DFT results

vacuum-separated HfO2 (112) slab containing 8 cation planes and constructed from the tetragonal structure (space group P42/nmc), indexed on a 3.6 × 3.6 × 5.2 Å cell, with 4 H2O taken up on each face per 36 Å² cell
functional: r2SCAN+rVV10
remark: not checked against measurements; it may have no barrier to the lower form; only metastable
energy with respect to the bulk monoclinic (P21/c) phase and isolated H2O at 0 K: -30.0 meV per cation
relative energy (vs. this slab's lowest-energy structure found): 118 meV per cation

vacuum-separated Hf0.5Zr0.5O2 (110) slab containing 2 cation planes and constructed from the tetragonal structure (space group P42/nmc), indexed on a 3.6 × 3.6 × 5.2 Å cell, Hf and Zr in alternate planes, with 2 H2O taken up on each face per 26 Å² cell
functional: PBEsol on r2SCAN+rVV10 geometries
remark: not checked against measurements
energy with respect to the bulk monoclinic (P21/c) phase and isolated H2O at 0 K: -134.4 meV per cation
ΔE_bulk of the parent phase relative to the m-phase (P21/c): 106.6 meV per cation

vacuum-separated ZrO2 (101) slab containing 5 cation planes and constructed from the tetragonal structure (space group P42/nmc), indexed on a 3.6 × 3.6 × 5.2 Å cell, with 5 H2O taken up on each face per 45 Å² cell
functional: r2SCAN+rVV10
remark: not checked against measurements
energy with respect to the bulk monoclinic (P21/c) phase and isolated H2O at 0 K: -98.4 meV per cation
ΔE_bulk of the parent phase relative to the m-phase (P21/c): 60.9 meV per cation